DFT results

A neutral Sr vacancy in SrAuBi [P63/mmc] (24-atom cell) was studied in DFT-HSE06, where its computed gap between filled and empty levels equals 0.000 eV. Within DFT-PBEsol, the (10-10) surface of Y2IrGa3 [P63/mmc] (14.1 Å film) is found to have a work function of 3.15 eV.